## Mo₄SSe₇ [R3m]
r2SCAN+D3(BJ) results
ΔH_f: -0.79 eV per atom

## STaTe₃W, two-dimensional crystal
r2SCAN results
mean distance to the closest neighbouring atom: 2.593 Å
z_max − z_min of the atomic positions: 3.758 Å
unit-cell parameter a: 3.541 Å
lattice parameter b: 6.137 Å
average distance from S to its 3 nearest neighbors: 2.423 Å
average distance from Te to its 3 nearest neighbors: 2.779 Å